Calculated properties

crystal  symmetry  functional  result
Cs2TeSe2  Cmc21  r²SCAN, static, by perturbation theory  powder average of the second-order non-linear coefficient d at zero frequency 219.57 pm/V; largest static nonlinear optical coefficient d for parallel polarisations 362.93 pm/V
Co1 Hf2 Mg1 Ni2 Sb3  P3m1, trigonal  DFT-r2SCAN  enthalpy of formation -0.65 eV per atom